First-principles data

monoclinic Gd₈C₈Br₃ (space group C2/m) was studied in the learned potential PET-OMATPES, at its own relaxed structure and not DFT's, where its volume after relaxation with a machine learning potential equals 20.42 Å³/atom, its formation energy ΔE_f with structures relaxed and evaluated by a machine-learned interatomic potential equals -0.775 eV per atom and its energy relative to competing phases from a machine-learning potential at its own optimized geometries equals 57 meV atom⁻¹.

tetragonal CsGaSe₂ (space group I4̄m2) was studied in HSEsol, where its magnetic moment equals 0.00 μ_B/atom.

Within DFT (r2SCAN), Ca4P2O (space group I4/mmm) is found to have a density of 2.61 g/cm3, an energy relative to the most stable decomposition products of -49 meV atom⁻¹ and a cohesion energy of 4.47 eV per atom.

tetragonal AgZnVS₄ (space group I4̄) was studied in r2SCAN+rVV10, where its lower of the donor d fraction at the top of the valence band and the acceptor d fraction at the bottom of the conduction band equals 20 %.

rhombohedral VMoCr₂Ge (space group R3m) (spin polarization neglected) was studied in DFT (r2SCAN), where its density equals 8.31 g/cm3, its cohesion energy equals 4.26 eV per atom and its DOS at the Fermi level equals 0.679 per eV per atom.

rhombohedral CrRuCl₆ (space group R3) was studied in r2SCANh, where its electronic band gap (r2SCANh hybrid meta-GGA) equals 1.69 eV and its offset of the lowest direct bandgap above the fundamental bandgap with the r2SCANh hybrid functional equals 0.00 eV.

Within r2SCAN+rVV10, monoclinic RbCuCl₃ (space group P2₁/c) is found to have a magnetic moment of 0.00 μ_B/atom.

Within DFT (r2SCAN), tetragonal ZrNbSi (space group I4/mmm) is found to have a cell volume per atom of 18.1 Å³/atom.